First-principles data

[r2SCAN+rVV10] Ag2CuSbTe4 (I-42m): CIELAB lightness = 64, a* = -5, yellowness (b*) = 0.00, CIE 1976 a,b chroma = 6
[DFT-r2SCAN] NbRh3Al2 (P4/mmm): rigidity modulus = 120 GPa, Young's modulus = 306 GPa, Poisson's coefficient ν = 0.27, crystal density = 9.00 g cm⁻³, B = 225 GPa, elastic anisotropy index Aᵁ = 0.10
[DFT-r2SCAN] Cs2Sr(N3)4 (Cmcm): occupation n_5p per Cs atom = 6.0, Cs 5p-band center vs. VBM (occupied states) = -7.22 eV, occupation n_2p per N atom = 3.3, N 2p-band center vs. VBM (occupied states) = -4.11 eV
[DFT-r2SCAN] MgSnF4 (C2/c): rigidity modulus = 29.7 GPa, Young's modulus = 78.5 GPa, Poisson's coefficient ν = 0.32, crystal density = 4.37 g cm⁻³, B = 70.6 GPa, elastic anisotropy index Aᵁ = 0.51
[r2SCAN+rVV10] Cs5Sb8 (P2_1/c): average Bader charge of Cs = 0.73 e, average Bader charge of Sb = -0.45 e
[r2SCAN+rVV10] K5AuBr4 (C2/m): me* = 0.98 m0
[r2SCAN+rVV10] Zr2GeSiTe2 (P-4m2): ε′(633 nm) = 11, imaginary relative permittivity (2nk) at 633 nm = 9.9
[r2SCAN+rVV10] CsKTe5 (Cm): me* = 0.24 m0
[r2SCAN+rVV10] MnAs4S7 (C2/m): average QTAIM atomic volume of Mn = 11.0 Å^3, average QTAIM atomic volume of As = 16.9 Å^3, average QTAIM atomic volume of S = 24.5 Å^3
[DFT-r2SCAN] Sc4ZnC2Sb (P-6m2): average volume per atom = 17.5 A^3/atom
[DFT-r2SCAN] ScBC (Immm): intraband plasma frequency = 3.78 eV, Fermi velocity vF (rms) = 6.79 ×10⁵ m/s, figure of merit ρ0λ = 24.9 ×10⁻¹⁶ Ω m², lowest plasma frequency ωp = 3.46 eV, maximum plasma energy ħω_p = 4.22 eV, figure of merit ρλ along the optimal transport axis = 20.1 ×10⁻¹⁶ Ω m²
[DFT-r2SCAN] L21 Ni2MnSi: wavelength of the dip in reflectivity = 650 nm, reflectivity at the dip = 33 %
[DFT-r2SCAN] Ti3Ta2Nb7 (Immm) (remark: metallic, and in good metals electrons carry most of the heat): B/G = 4.46, vl = 4.81 km s⁻¹, vt = 2.00 km s⁻¹, mean sound speed = 2.26 km s⁻¹, Debye temperature θD = 258 K, lower limit of lattice thermal conductivity = 0.72 W/(m K)
[DFT-r2SCAN] PdPt2Ag (R-3m): shortest Ag–Ag bond length = 2.77 angstrom, shortest Pd–Pd bond length = 2.77 angstrom, shortest Pt–Pt bond length = 2.77 angstrom
[DFT-r2SCAN] FeCoPd2 (P4/mmm): net magnetization = 1.49 μB/atom
[DFT-HSE06] C5H12MnN2O9 (P-1): computed smallest valence-to-conduction band separation at the same k-point = 3.74 eV
[DFT-r2SCAN] Tb3Si2S8I (C2/c): dNN(Si–S) = 2.11 angstrom, dNN(Tb–S) = 2.84 angstrom, dNN(Tb–I) = 3.10 angstrom
[DFT-r2SCAN] Cr23C6-type Ni21Al2B6: spontaneous magnetization = 0.079 T, spin polarization at the Fermi level = -33 %
[r2SCAN+rVV10] Mg3In2I8 (C2/m): dNN(Mg–I) = 2.87 angstrom, dNN(In–I) = 3.42 angstrom
[DFT-r2SCAN] Au12Zn5Al2 (C2/m): average Bader charge of Au = -0.60 e, average Bader charge of Zn = 0.65 e, average Bader charge of Al = 2.01 e
[r2SCAN+rVV10] BaPtCl4 (I-4m2): average Bader charge of Ba = 1.62 e, average Bader charge of Pt = 0.57 e, average Bader charge of Cl = -0.55 e
[DFT-r2SCAN] Sc5P4O (I4): intensity reflection coefficient at 450 nm = 38 %, intensity reflection coefficient at 550 nm = 37 %, intensity reflection coefficient at 633 nm = 37 %, intensity reflection coefficient at 650 nm = 37 %
[DFT-r2SCAN] Y2Rh5ZnGa2 (P4/mbm): DOS(EF) = 0.44 per eV per atom
[r2SCAN+rVV10] AuSbS2 (C2/c): me* = 0.46 m0